First-principles data

PBEsol on rescaled r2SCAN geometries gives He trapped at a vacancy in Ta (space group Im-3m) (He adjacent to 14 Ta) (remark: not checked against measurements) an interstitial He–vacancy binding energy without zero-point correction (positive = attractive) of 1.63 eV and a He–vacancy binding energy (relative to interstitial He, positive for attraction, with r2SCAN ZPE correction) of 1.68 eV.